Calculated properties

According to PBEsol, O atoms dispersed at random in the lattice interstices of titanium disilicide (space group Cmcm) (12.1 per 100 lattice sites, begun on the site that a later DFT search found) has a typical O–O nearest-neighbor distance of 3.32 angstrom, a typical distance d(O–Ti) to the closest Ti atom of 2.11 angstrom, a typical distance d(O–Si) to the closest Si atom of 1.73 angstrom, a typical Ti–Ti nearest-neighbor distance of 3.27 angstrom, a typical distance d(Ti–Si) to the closest Si atom of 2.53 angstrom and a typical Si–Si nearest-neighbor distance of 2.40 angstrom.